First-principles data

formula; space group; method; result
RuGdSi; #129; r2SCAN; "absolute value of the nuclear quadrupole coupling constant of ruthenium 84.7 MHz; frequency of the uppermost Ru NQR line 25.4 MHz; EFG V_zz (Si) 0.23 ×10²¹ V/m²; EFG asymmetry parameter η at the Si site 0.00"
C20H32Cl2MnN4O12; #2; r²SCAN+rVV10; "absolute value of the nuclear quadrupole coupling constant of chlorine 3.68 MHz; frequency of the uppermost Cl NQR line 1.93 MHz"
GaRu2Ca2; #71; r2SCAN; "absolute value of the nuclear quadrupole coupling constant of ruthenium 127 MHz; frequency of the uppermost Ru NQR line 37.9 MHz; EFG V_zz (Ga) 12.0 ×10²¹ V/m²; EFG asymmetry parameter η at the Ga site 0.48; absolute value of the nuclear quadrupole coupling constant of gallium 49.7 MHz; frequency of the uppermost Ga NQR line 25.8 MHz"
zinc disulfide (ZnS2); #205; r2SCAN; "absolute value of the nuclear quadrupole coupling constant of sulfur 39.1 MHz; frequency of the uppermost S NQR line 19.5 MHz"
Ru2CaO6; #162; r2SCAN; "absolute value of the nuclear quadrupole coupling constant of ruthenium 47.6 MHz; frequency of the uppermost Ru NQR line 14.3 MHz; EFG V_zz (O) -4.25 ×10²¹ V/m²; EFG asymmetry parameter η at the O site 0.80; absolute value of the nuclear quadrupole coupling constant of oxygen 2.63 MHz; frequency of the uppermost O NQR line 0.718 MHz"
VPuNaBr6; #163; r²SCAN+U; "absolute value of the nuclear quadrupole coupling constant of vanadium 0.349 MHz; frequency of the uppermost V NQR line 0.073 MHz; EFG V_zz (Br) -14.0 ×10²¹ V/m²; EFG asymmetry parameter η at the Br site 0.40; absolute value of the nuclear quadrupole coupling constant of bromine 104 MHz; frequency of the uppermost Br NQR line 53.6 MHz"
AgCuNi2Sc4; #166; r2SCAN; "absolute value of the nuclear quadrupole coupling constant of copper 3.80 MHz; frequency of the uppermost Cu NQR line 1.90 MHz; EFG V_zz (Ag) -1.55 ×10²¹ V/m²; EFG asymmetry parameter η at the Ag site 0.00"
InTi5Sb2; #140; r2SCAN; "absolute value of the nuclear quadrupole coupling constant of antimony 171 MHz; frequency of the uppermost Sb NQR line 48.7 MHz"